Computed values

L10 NbIr, -1.5% uniaxial strain along [100], other dimensions held by OFR2 → D(E) averaged from about 0.2 eV below to about 0.2 eV above E$_{F}$ 0.800 states/eV per atom, average Fermi velocity 6.306 10⁵ m/s, E$_{strained}$ − E$_{unstrained}$ 5.848 meV per atom, uniaxial stress (tension positive) -7.511 GPa
SrCaPt$_{3}$Zn (R3m), +1.5% uniaxial strain along [1-100], other dimensions held by DFT-HSE06 → calculated energy band gap 0.0 eV
Sc$_{2}$TeSeH$_{2}$ (P-6m2) by DFT (LDA) → electron effective mass 0.16 m₀
MgPtAs (F-43m) by SCAN → D(E) averaged from about 0.2 eV below to about 0.2 eV above E$_{F}$ 0.397 states/eV per atom, average Fermi velocity 7.593 10⁵ m/s